According to r²SCAN+rVV10, monoclinic Ga3InSb2As2 (P2_1, #4) has an elastic shear modulus of 35 GPa and a Young's modulus of elasticity of 89 GPa.
According to r²SCAN+rVV10, tetragonal BeZnGe2N4 (I-4, #82) has a volume of 10.2 A^3/atom.
According to r2SCAN meta-GGA, trigonal Sr2(SeO4)2·H2O (P3_121, #152) has a volume of 14.4 A^3/atom.
According to r2SCAN meta-GGA, Mn20Co59 (I-4) has a maximum local moment m_max of 3.47 μB, a net magnetization of 2.29 T, a magnitude of the spin polarization at the Fermi level of 52 % and a ferromagnetic stabilization energy relative to the lowest competing magnetic order of 49 meV per magnetic atom.